Computed values

ReBrCl₃ (C2/m) by r2SCAN+rVV10 => conduction-band effective mass 3.30 mₑ